## K2CN2 (potassium cyanamide) (space group C2/m, #12)
hybrid DFT (HSE06) results
calculated Eg (direct): 4.74 eV